Computed values

Q: What does rev-vdW-DF2 give for TiCp2(NH) adsorbed on N/Ti-terminated TiN(100)?
A: The shortest interfacial Ti–N bond, adsorbate Ti to surface N is 2.04 angstrom, the d_min(Ti_ads-Ti_surf) is 2.83 angstrom, the shortest interfacial C–Ti bond, adsorbate C to surface Ti is 2.41 angstrom, the shortest interfacial N–Ti bond, adsorbate N to surface Ti is 2.04 angstrom, the maximum Ti-C bond length within the adsorbate is 2.42 angstrom and the length of the Ti–H bond in the adsorbed state is 1.95 angstrom.

Q: What does DFT-HSE06 give for Pt on Al's site in α-Al2O3 in R-3c (charge +2, spin 1/2, about C1 symmetry, nucleus: O with 3 Al at 1.92 to 2.11 Å and 1 Pt at 1.95 Å, 1.95 Å from the atom with the most spin)?
A: The ¹⁷O principal hyperfine coupling constant (smallest in magnitude) is 4.61 MHz, the principal component of A(¹⁷O) with the second-largest magnitude is 7.77 MHz, the ¹⁷O A-tensor eigenvalue of largest magnitude is -19.8 MHz and the A_iso^core(¹⁷O) is 5.32 MHz.

Task: estimate the HISS result for vanadium on the Si site in 3C-carborundum in No. 216 (net magnetization 0 μB (q = +1), 1 μB (q = 0)) (remark: this method missed its lab check).
Answer: (+1/0) thermodynamic transition level above the valence band edge 1.12 eV and (+1/0) thermodynamic transition level below the conduction band edge 1.63 eV

Task: estimate the DFT-HSE06 result for a defect pair of Al on the Zr site and N on the O site in HfZrO4 (hafnium zirconate) in No. 7 (polar orthorhombic phase, Hf and Zr in alternate (001) planes, charge +3, spin 1/2, on the O site with 1 Hf and 2 Zr at a mean 2.11 Å, about C1 symmetry, nucleus: O with 1 N at 1.35 Å and 2 Hf at 2.22 to 2.30 Å, 1.35 Å from the atom with the most spin).
Answer: ¹⁷O hyperfine coupling (Axx + Ayy + Azz)/3 -12.6 MHz, axial component of the ¹⁷O hyperfine tensor, (A∥ − A_iso)/2 -22.4 MHz, ¹⁷O quadrupolar coupling constant CQ -13.2 MHz, asymmetry parameter η 0.54, integrated spin magnetization in the atom's Voronoi volume 0.119 electrons and s-orbital spin population in the atom's PAW sphere 0.002 electrons

Q: What does transition-state theory on HSE06-D3(BJ)//r²SCAN+rVV10 with a CCSD(T) cluster correction give for the reaction O-SiH2(NEt2)* + NH3 → O-SiH(NH2)(NEt2)* + H2 (co-reactant's ligand exchange; following O-H* + SiH2(NEt2)2 → O-SiH2(NEt2)* + HNEt2; the grafted Si is bonded to one O of the surface) on α-cristobalite SiO2(101) with 4.9 single silanols per nm² (1.63 nm² cell) (remark: r2SCAN+rVV10 missed its lab check on barriers; a higher saddle may lie on the way)?
A: The lg(k/s⁻¹) for passage over the barrier from the adsorbed state at 300 °C is -1.9 and the lg(k/s⁻¹) for passage over the barrier from the adsorbed state at 400 °C is 0.1.

Task: estimate the r²SCAN with half a core hole result for an O atom (neighbours Ga at 1.91 Å (which has 5 O), In at 2.07 Å (5 O), In at 2.15 Å (6 O)) in amorphous In-Ga-Zn oxide (In:Ga:Zn = 3:1:1) (defect-free, quenched sample 5, 1 eV broadening, energy scale calibrated to ZnO's measured peak) (remark: such values missed their lab check; a learned potential made the glass).
Answer: E_onset (O K-edge, σ = 0.25 Mb) 531.26 eV, center of gravity of the O K-edge absorption from 528 to 548 eV 538.66 eV, photon energy of the 1st of 4 absorption maxima at the oxygen K edge 533.0 eV, E_peak (O K-edge XAS, 2nd of 4 peaks) 536.9 eV, O K-edge XAS peak energy E_peak (3rd of 4) 539.3 eV and E_peak (O K-edge XAS, peak 4 of 4) 542.8 eV

Task: estimate the harmonic transition-state theory on rev-vdW-DF2 result for the reaction SiI* → I* + Si* on Si-terminated HfSi(210) (axes b < c < a) (remark: this method missed its lab check on barriers).
Answer: lg(k_fwd/s⁻¹) at 200 °C 11.5, lg(k_fwd/s⁻¹) at 300 °C 11.6, lg(k_fwd/s⁻¹) at 400 °C 11.7 and log10 of the site-normalized backward rate constant in s⁻¹ at unit coverages, 300 °C 8.4

Q: What does rev-vdW-DF2 give for Ir(CH2CHCHCH2) adsorbed on Ir(100)?
A: The d_min(Ir_ads-Ir_surf) is 2.50 angstrom, the shortest interfacial C–Ir bond, adsorbate C to surface Ir is 2.12 angstrom, the maximum Ir-C bond length within the adsorbate is 2.15 angstrom and the d_max(C-C) within the adsorbate is 1.49 angstrom.

Q: What does DFT-r2SCAN give for Cl on O's site next to S on O's site in β-Ga2O3 in C2/m (charge +1, on the O site with 3 Ga at 1.84 to 1.94 Å)?
A: The QTAIM charge of a single Ga atom 2.8 Å away from the defect centre is 1.86 e, the QTAIM charge of a single O atom 3.2 Å away from the defect centre is -1.30 e, the QTAIM charge of a single O atom 3.4 Å away from the defect centre is -1.31 e, the Bader charge on a single Ga atom at 3.6 Å from the defect centre, the lower of 2 distinct values there is 1.89 e, the partial charge q from Bader analysis of one Ga atom 3.6 Å away from the defect center, the higher in signed value of 2 types there is 1.96 e and the QTAIM charge of a single O atom 3.8 Å away from the defect centre is -1.30 e.

Q: What does optB88-vdW on rev-vdW-DF2 geometries give for an ordered monolayer of the thiol C4H10S (R-SH → RS* + H*, R = butyl, H* on a surface anion) on clean RuO2(110) surface (molecular coverage 3.4 nm⁻², 2 per periodic cell) (remark: not checked against measurements; r2SCAN+rVV10's magnetism here may be an artefact; noisy by about 0.05 eV)?
A: The substrate work function before coating is 5.75 eV.

Task: estimate the DFT-r2SCAN result for interstitial Fe (Fe_i) diffusion in ZrC (zirconium monocarbide) in No. 225.
Answer: net Bader charge of the Fe atom in the transition state 0.17 e, transition-state iron magnetic moment 1.82 Bohr magnetons, saddle-point relaxation volume 17.4 Å³, d_min(Fe-C) at the TS 1.84 angstrom and d_min(Fe-Zr) at the TS 2.15 angstrom

Q: What does r²SCAN+rVV10 give for a C atom (bonded to 3 H and N; one of 2 alike) of intact adsorbed SiH3(NMe2) on bare Al(111) (coverage 0.91 per nm²)?
A: The C-H bond length (min) is 1.09 angstrom, the max. C-H bond distance is 1.10 angstrom, the carbon–nitrogen bond length is 1.49 angstrom and the vertical distance above the highest heavy atom of the adsorbate-free surface is 3.3 angstrom.